First-principles data

Mo(110) with no preadsorbed species, band of the antisymmetric deformation of CH3 bonded to three Mo (the higher in wavenumber of 2 such; one mode per cell) at the reacting site after the step GaMe3 → GaMe2* + Me*, 1.1 nm² cell by DFT (PBEsol) (remark: not checked against measurements; the product may have lower forms) → IIR per cell (E ⊥ surface) 4.4 km/mol
non-crystalline GeSe2, reaction Ge-Se + NH3 → Ge-NH2 + H-Se of one molecule with one Ge-Se bond, at one 2.38 Å bond picked as typical, with the attacked Ge bonded to 4 Se, and the leaving Se to 2 Ge at an angle of 80° to the bond by r2SCAN+rVV10 (remark: a learned potential made the glass) → zero-point contribution to the precursor-state energy (referenced to the gas-phase molecule and pristine glass) 0.04 eV, ZPVE contribution to the reaction energy ΔEr (w.r.t. the gas-phase reactant and guest-free glass) -0.02 eV
a single Al adatom at an A step (with a square microfacet) of Ni(111) by RPBE → closest Ni contact distance at the base of the step 2.40 Å, AIM atomic charge at the step's foot 1.19 e, Hirshfeld local magnetic moment magnitude at the bottom of the step 0.08 μ_B
bare InP(110) surface, surface P atom (bonded to H and 3 In; 0.3 Å below the adsorbate-free surface's top heavy atom) beside the adsorbed product of the step N2H4 → NHNH2* + H* (N2H4 dissociates at a bond to H), coverage 0.68 per nm² by r2SCAN ΔSCF on r2SCAN+rVV10 geometries (remark: its lab check passed, but had no case like this; the product may have lower forms) → P 2p3/2 binding energy (referenced to the vacuum level of the adsorbate-free surface, calibrated to one measured line) 134.17 eV, P 2p3/2 core-level shift with respect to the substrate line 0.85 eV, initial-state contribution to the P 2p3/2 core-level shift relative to the substrate peak 0.46 eV, final-state relaxation term in BE(P 2p3/2) − BE(substrate P 2p3/2) 0.39 eV
Si(CH3)3(ads) → Si(CH3)2(ads) + CH3(ads) on Al/Cu-terminated θ CuAl2(101) by RPBE//rev-vdW-DF2 → activation barrier relative to the adsorbed reactant 0.90 eV
bare AlN(10-10), surface Al atom (bonded to 4 N; 0.1 Å above the adsorbate-free surface's top heavy atom) beside reacted F2 (split into 2 × F (on Al)), coverage 1.08 per nm² by r2SCAN ΔSCF on r2SCAN+rVV10 geometries (remark: its lab check passed, but had no case like this; other products may be lower) → Al 2p3/2 core-level shift with respect to the substrate line 0.81 eV, initial-state contribution to the Al 2p3/2 core-level shift relative to the substrate peak 0.59 eV, final-state relaxation term in BE(Al 2p3/2) − BE(substrate Al 2p3/2) 0.22 eV
Al2O3 (bulk) [R-3c], etch reaction 1/2 Al2O3(s) + 3 HCl(g) + PEt3(g) → AlCl3(PEt3)(g) + 1.5 H2O(g) by RPBE//r2SCAN+rVV10 (remark: only r2SCAN+rVV10 has a lab check's verdict) → energy of the overall reaction per atom removed -0.79 eV
short-circuited Ru(0001)/Pca2_1-Hf0.5Zr0.5O2(111)/Ru(0001) heterostructure, 6 cation planes thick, ordered alloy, hcp Ru strained to fit the film, abrupt single-domain model, polarization counted from cubic fluorite, with Zn in place of all the outermost cations and 1 O removed for each outermost cation at its top interface by r2SCAN+rVV10 (remark: not checked against measurements; such voltages were far off in lab checks, mostly with the wrong sign) → built-in voltage Vbi (top minus bottom electron barrier, D = 0) 0.91 V
β-Si3N4, Cd dopant on a Si site (CdSi), charge 0, spin 1, about Cs symmetry, nucleus: Cd with 4 N at 2.03 to 2.13 Å, part of the defect, 2.1 Å from the atom with the most spin by HSE06 hybrid DFT (remark: the isotropic part lacks core polarization) → ¹¹¹Cd isotropic hyperfine coupling constant 129 MHz, axial part (A∥ − a_iso)/2 of the cadmium-111 hyperfine interaction -7.08 MHz
vacuum-separated Hf0.5Zr0.5O2 (001) slab containing 6 cation planes and constructed from the non-centrosymmetric orthorhombic structure (space group Pca2_1), polar axis c, Hf and Zr in alternate planes, 1×2 cell, with 2 × (OH⁻ added on the positive face and H⁺ added on the negative face), doped with 2 Lu for Hf and 1 O vacancy per 53 Å² cell, dopants in the middle layers by LDA on r2SCAN+rVV10 geometries (remark: not checked against measurements; includes a rearrangement of a face; sensitive to the arrangement of H; its sign can depend on which middle layer the dopants took) → change in the vacuum level difference across the slab relative to the undoped slab (positively polarised face minus negatively polarised face) -1.17 eV
single oxygen vacancy co-decorated with H and F near the amorphous HfO2/amorphous InGaZnO4 heterointerface, 5.7 Å into the amorphous HfO2 from interface 1 by r2SCAN meta-GGA (remark: one site in one model; one charge is only metastable; the same calculation in HSE06 missed its lab check) → Fermi level above the amorphous InGaZnO4 VBM at which charge states +2 and 0 have equal formation energy 2.84 eV
V_N–H pair near the HfO2/GaN(0001) heterointerface, 1.5 Å into the GaN from interface 1, the Ga face, (0001), of GaN against HfO2 by r2SCAN meta-GGA (remark: one site in one model; a metastable level in HSE06; the passivant doesn't stay bonded at the defect; includes a wider rearrangement of the stack; its depth differs with its charge; the same calculation in HSE06 missed its lab check) → thermodynamic charge transition level ε(+4/+3) referenced to the GaN valence band maximum 2.36 eV, thermodynamic charge transition level ε(+3/+2) referenced to the GaN valence band maximum 0.72 eV
entrance-channel complex of the gas-phase abstraction reaction Al(N(CH3)2)3 + H -> Al(CH3NCH2)(N(CH3)2)2 + H2, doublet by ωB97X-D3(BJ) → r(C–H) of the scissile bond 1.10 Å, C-H Mayer bond order (bond broken by the reaction) 0.95, H–H distance (bond formed in the reaction) 2.65 Å, Mayer bond index for the H-H bond formed by the reaction 0.00
monoclinic HfO2, O–W defect pair (O(i)–W(Hf)), charge -1, spin 1/2, about C1 symmetry, nucleus: O with 1 W at 1.99 Å and 2 Hf at 2.07 to 2.14 Å, 1.99 Å from the atom with the most spin by r2SCAN on HSE06 geometries (remark: in a test radical the isotropic part was over 25% off the all-electron value) → a_iso(¹⁷O) -3.65 MHz, ¹⁷O anisotropic hfi parameter (A∥ − a)/2 -6.84 MHz
amorphous 2:3:1 indium-gallium-zinc oxide, O atom (bonded to 2 In and 1 Ga; to 3 In and 1 Ga without the defect; 2.91 Å from the defect) at interstitial H (charge +1; as a hydroxyl; nearest metals Ga at 2.6 Å, Zn at 2.6 Å, In at 2.7 Å, In at 2.7 Å and In at 2.7 Å) by r2SCAN meta-GGA (remark: not checked against measurements; a learned potential made the glass; the structure isn't a minimum in HSE06; includes a lasting rearrangement of the glass; without the cell's charged background, about 0.2 eV higher per unit of positive charge; with the core hole its sign may differ) → initial-state oxygen 1s core-electron binding energy minus its mean value in the film without defects -0.07 eV, initial-state O 1s core-level binding energy shift relative to the same atom in the defect-free structure -0.12 eV
amorphous ternary oxide containing gallium and zinc in a mole ratio of 1 to 1, Ga atom (bonded to 4 O; 3.00 Å from the defect) at an O vacancy holding two H (charge 0; as two H on metals; the missing O was bonded to 2 Ga and 1 Zn; nearest metals Ga at 1.8 Å, Ga at 2.1 Å, Zn at 2.1 Å, Ga at 3.5 Å and Zn at 3.7 Å) by HSE06 on r2SCAN geometries (remark: such values missed their lab check; a learned potential made the glass) → C_Q (e²qQ/h) of ⁷¹Ga 8.9 MHz
the reaction SiH3CH3* → SiH2CH3* + H* on Si-terminated tetragonal MoSi2(112) precovered with 16.9 F per nm², 1.24 nm² cell by harmonic transition-state theory on optB88-vdW//rev-vdW-DF2 (remark: the same calculation in rev-vdW-DF2 missed its lab check on clean surfaces' barriers; the surface itself rearranges; the layer has a lower arrangement that the search missed; the layer rearranges into a higher form than its reference, and a lower one may exist; may include a further rebuilding of the surface; only an estimate, as no saddle converged) → log10 of the forward rate constant in s⁻¹ at 200 °C -3.8, log10 of the forward rate constant in s⁻¹ at 300 °C -1.3, log10 of the forward rate constant in s⁻¹ at 400 °C 0.5
bare (110) surface of rutile TiO2, C atom (in C5H7O2; bonded to O and 2 C; one of 2 alike) of reacted acetylacetone (enol) (split into C5H7O2 (on Ti) and H (on O)), coverage 0.87 per nm² by r2SCAN ΔSCF on r2SCAN+rVV10 geometries (remark: not checked against measurements; other products may be lower) → C 1s binding energy shift referenced to the C bonded to O and 2 C in gas-phase Hacac, C-O bond length 1.25 Å, C-C bond lengths 1.43 to 1.50 Å 0.02 eV, initial-state part of the C 1s shift (relative to C bonded to O and 2 C in gaseous Hacac, C-O 1.25 Å, C-C 1.43 to 1.50 Å) 1.72 eV, final-state (screening) part of the C 1s shift (relative to C bonded to O and 2 C in gaseous Hacac, C-O 1.25 Å, C-C 1.43 to 1.50 Å) -1.70 eV
ethylenediamine-assisted hydrolysis of the Si–C bond in the low-k organosilicate cluster model Si(OSiH3)2(OH)–CH3 in aqueous solution, 3 further explicit waters, etchant at 1 mol/L, associative path by ωB97M-V/SMD//B3LYP-D4 (remark: this method missed its lab check) → relative electronic energy of the pre-reactive complex (separated reactants set to zero) -59.1 kJ/mol, Eel(TS1) − Eel(separated reactants) for Si–O bond formation with H transfer -2.7 kJ/mol, ΔEel(separated reactants → intermediate adduct) -33.0 kJ/mol, electronic energy ΔEel of the second TS (H transfer with rupture of the Si–C bond) referenced to the infinitely separated reactants 87.2 kJ/mol, product complex (PC) electronic energy relative to infinitely separated reactants -141.8 kJ/mol
bare hexagonal La2O3(0001), ordered monolayer of the thiol C12H26S (R-SH → RS* + H*, R = dodecyl, H* on a surface anion), 3.74 molecules per nm², 2 per cell by rev-vdW-DF2 (remark: this kind of calculation missed its lab check; includes a rearrangement of the surface) → monolayer thickness (top atom of the uncoated surface to top atom of the molecules, excluding H) 12.4 Å
Si0.5Ge0.5(100)-p(2×2) buckled dimers + 1.6 O/nm² (adsorbed on the bare surface), 1.23 nm² cell by rev-vdW-DF2//r2SCAN+rVV10 (remark: a rebuilt layer, which a real surface needn't reach; one random arrangement of the alloy; r2SCAN+rVV10 missed its lab check on level shifts) → vacuum level shift relative to the unmodified surface, referenced to the electrostatic potential deep in the slab 0.16 eV
CaF2 [Fm-3m], La migration by the interstitial mechanism, path: the lowest for long-range travel, charge +3 by HSE06 hybrid DFT (remark: not checked against measurements) → lowest principal value of the elastic dipole difference, saddle point minus orientation-averaged ground state (positive = expansive) 6.6 eV, middle principal value of the elastic dipole difference between the transition state and the orientational average of the ground state, positive for expansion 10.8 eV, max. principal value of the migration dipole tensor, transition state minus orientational average of the ground state (> 0 for expansion) 12.6 eV
4H-SiC, Ti–Cl defect pair (TiSi–ClC), 4H polytype, charge +1, spin 1, on the quasi-cubic site of C and the quasi-cubic site of Si, about Cs symmetry, nucleus: Ti with 4 C at 1.96 to 2.38 Å, 1 Cl at 2.41 Å and 1 Si at 2.63 Å, part of the defect and with the most spin by PBEsol on HSE06 geometries (remark: transition-metal guests' couplings missed their lab check; the ground state is unsure; the orbital term is left out, and may be large) → axial component of the ⁴⁷Ti hyperfine tensor, (A∥ − a_iso)/2 4.48 MHz
amorphous 5:1:6 indium-gallium-zinc oxide, Zn atom (bonded to 4 O; 3.87 Å from the defect) at an O vacancy (charge 0; the missing O was bonded to 1 In and 3 Zn; nearest metals In at 1.8 Å, Zn at 1.9 Å, Zn at 2.1 Å, Zn at 2.7 Å and Zn at 3.7 Å) by LAK on r2SCAN geometries (remark: such values missed their lab check; a learned potential made the glass) → electric quadrupole interaction constant C_Q(⁶⁷Zn) 20.2 MHz
Ni(EtCp)2 adsorbed on Al-terminated NiAl(100) by rev-vdW-DF2 (remark: this method missed its lab check on binding energies) → ΔG_ads (harmonic approximation, 200 °C, 10 Pa) -0.78 eV, ΔG_ads (harmonic approximation, 300 °C, 10 Pa) -0.45 eV, ΔG_ads (harmonic approximation, 400 °C, 10 Pa) -0.13 eV
aqueous [Mo(C4H4O6)(H2O)3]⁺, octahedral, quartet, ligand bound by 1 alcohol OH and 2 carboxyl O, protonated at alcohol O and coordinated alcohol O; ligand, in any protonation state: L-tartrate by B3LYP-D4/C-PCM with no outer waters → maximum harmonic vibrational wavenumber 3790 cm⁻¹
Ir(CH2CHCH) adsorbed on Al/Ir-terminated IrAl(110) precovered with 5.9 Al(CH3) per nm², 1.02 nm² cell by rev-vdW-DF2 (remark: this method missed its lab check on clean surfaces; the layer rearranges into a higher form than its reference, and a lower one may exist; an adsorbed state may be short-lived) → formation energy, ΔE_form, using solid Ir, CH4 gas and H2 gas as references 2.96 eV, change in adsorption energy relative to the clean surface (positive = weaker binding) -0.62 eV
reaction Co(acac)3* → Co(acac)2* + acac* on Co/Si-terminated CoSi(100) precovered with 2.6 CH3 per nm², 1.56 nm² cell, acac: acetylacetonate by harmonic transition-state theory on RPBE//rev-vdW-DF2 (remark: the surface itself rearranges; any barrier to entering the layer is left out; DFT didn't follow the whole path; an earlier saddle may be higher; may be too fast, as any rise to the separated fragments isn't counted) → base-10 logarithm of the reaction probability per incident gas molecule at 300 °C, if not blocked by the layer -32.8
amorphous 1:4:1 indium-gallium-zinc oxide, O atom (bonded to 1 In and 2 Ga at 1.83 to 2.44 Å), defect-free, quenched sample 4 by r2SCAN with semicore states (remark: such values missed their lab check; a learned potential made the glass) → C_Q (e²qQ/h) of ¹⁷O 5.88 MHz
Nb on Mo's site beside O on Te's site in free-standing monolayer 2H-MoTe2 by r2SCAN+rVV10 → stable charge state at midgap Fermi level -1 e
zinc-blende BN, interstitial Fe (Fe(i)), charge -1, 1 unpaired electron, no free-carrier scattering, 1e20 defects/cm³ by PBEsol (partly with r2SCAN force constants) + T-matrix and Boltzmann transport (remark: the same calculation in r2SCAN missed its lab check on dopants that give free carriers; the defect's scattering is probably a little low; leaves out scattering by the defect's spin or reorientation; may not be converged in the phonon mesh; from a small supercell, whose images affect the defect strongly; sensitive to a small gap between the defect's levels) → phonon thermal conductivity at 200 K 302 W/mK, phonon thermal conductivity at 400 K 197 W/mK, phonon thermal conductivity at 600 K 181 W/mK
clean Si(001)-2×1 terminated by a monolayer of Sb, neutral Bi atom on Si's site, 2.36 nm² cell by RPBE//r2SCAN+rVV10 (remark: r2SCAN+rVV10 missed its lab check) → E(layer 3, between dimer rows) − E(layer 9) -0.22 eV, E(layer 4, between dimer rows) − E(layer 9) -0.15 eV, E_seg(9→6), negative = favourable -0.03 eV